Simulation summary

With HSE06-D3(BJ)//r2SCAN+rVV10, we obtain for the etch step (*N)2(*NH)SiH + HCl(g) → (*N)(*NH)SiHCl + *NH (HCl breaking the Si-N back bond (to *N)) on (0001) β-Si3N4 bearing 6.0 Si-H bonds and 6.0 NH groups per nm² (in-plane cell area of 1.50 nm²) (remark: not checked against measurements) a ΔE_ads prior to reaction (< 0 when bound) of -0.36 eV, a reaction energy from separated reactants to product of 0.78 eV and an energy of reaction from isolated reactants to product at the most favorable site sampled of 0.02 eV. With r²SCAN, we obtain for fluorine trapped by the nitrogen vacancy in Ta5N6 in P63/mcm, #193 (F adjacent to 4 Ta and 4 N) (remark: the real crystal is probably full of vacancies, unlike this ideal one) a smallest ħω of the three localized F modes in a rigid host lattice of 29 meV, a second-lowest of the three local vibrational mode energies of F (host atoms fixed) of 30 meV and an energy of the highest of the three local vibrational modes of F in a frozen host lattice of 48 meV.